{"compound": "cubic perovskite CsPbF3", "method": "PBEsol+D3(BJ)", "calculated band-gap energy [eV]": 2.58}
{"compound": "ordered Ta0.25Nb0.75(1 1 0) surface", "space_group": "No. 225", "system": "11.7 Å thick layer", "method": "WC+SOC", "calculated band-gap energy [eV]": 0.00}
{"compound": "zinc blende GaAs(1 1 0) surface", "system": "10.1 Å thick layer", "method": "HSE06@PBE", "calculated band-gap energy [eV]": 1.39, "experiment": "bulk GaAs (zincblende, F-43m): band gap 1.43 eV"}
{"compound": "MgFeO2", "space_group": "No. 166", "method": "GGA-PBEsol", "calculated band-gap energy [eV]": 0.00}
{"compound": "Cd2HgSeTe2", "space_group": "No. 44", "method": "PBE0", "calculated band-gap energy [eV]": 1.46}
{"compound": "Bi3Sb", "space_group": "No. 225", "method": "PBE+D3", "calculated band-gap energy [eV]": 0.00}
{"compound": "ordered Ga0.2Al0.8P(11-20) surface", "space_group": "No. 160", "system": "3.9 Å thick layer", "method": "HSE06", "calculated band-gap energy [eV]": 2.96}
{"compound": "B2 TiRu", "method": "GGA-PBE", "calculated band-gap energy [eV]": 0.00, "experiment": "band gap 0 eV (B2, a metal, no gap)"}
{"compound": "Hf3VSi4Ge4", "space_group": "No. 21", "method": "GGA-PBEsol", "calculated band-gap energy [eV]": 0.00}
{"compound": "Pb2MgSeTe2(1 1 0) surface", "space_group": "No. 107", "system": "6.3 Å thick layer", "method": "HSE06@PBE", "calculated band-gap energy [eV]": 1.11}
{"compound": "Ga3As2Sb(1 0 0) surface", "space_group": "No. 5", "system": "12.4 Å thick layer", "method": "GLLB-SC", "calculated band-gap energy [eV]": 1.24}
{"compound": "YScN2(0 1 0) surface", "space_group": "No. 12", "system": "8.3 Å thick layer", "method": "LDA", "calculated band-gap energy [eV]": 0.28}